[RPBE on r²SCAN geometries] divanadium nitride (V2N) (space group P-31m), Fe replacing vanadium, Δμi ≤ 0 and vacancy E_f ≥ 0 as the only bounds on the rich limits, no limits from other compounds (remark: not checked against measurements): heat of solution of bulk iron at the V-rich limit = 1.64 eV, heat of solution of bulk iron at the N-rich limit = 0.36 eV